Simulation summary

When monoclinic Ba2Sc2O5 in C2/m is calculated with GGA-PBEsol, the density ρ is 5.080 g/cm^3, the average nearest-neighbor distance is 2.118 angstrom, the a-axis length is 11.68 angstrom, the lattice constant b is 4.195 angstrom, the lattice constant c is 6.229 angstrom and the β (conventional cell) is 107.8 °.

We ran r²SCAN on orthorhombic Mo2Ru2CN in Imm2 and found that its density ρ is 9.798 g/cm^3, its average nearest-neighbor distance is 2.051 angstrom, its a-axis length is 4.003 angstrom, its lattice constant b is 4.163 angstrom, its lattice constant c is 8.544 angstrom and its mean bond length between the Mo site and its 3 nearest neighbours is 2.097 angstrom.

We ran r²SCAN on monoclinic AlPt2Si2 in C2/m and found that its density ρ is 9.769 g/cm^3, its average nearest-neighbor distance is 2.446 angstrom, its a-axis length is 5.492 angstrom, its lattice constant b is 6.880 angstrom, its lattice constant c is 4.519 angstrom and its β (conventional cell) is 109.5 °.

We ran r²SCAN on triclinic RbAuSeSO8 in P1 and found that its density ρ is 4.653 g/cm^3, its average nearest-neighbor distance is 1.716 angstrom, its a-axis length is 4.261 angstrom, its lattice constant c is 9.067 angstrom, its average distance from S to its 4 nearest neighbors is 1.491 angstrom and its average distance from Se to its 4 nearest neighbors is 1.660 angstrom.